DFT results

- CrTi$_4$C$_2$N$_3$ (space group R3m): r2SCAN-L theoretical band gap 0.00 eV